crystal  symmetry  method  result
Mn-Ru-Al compound Mn₂RuAl  F-43m  r2SCAN  C11 194 GPa; C12 124 GPa; C44 135 GPa
Ra4Au  Pm-3m  r2SCAN  EFG V_zz (Au) 0.00 ×10²¹ V/m²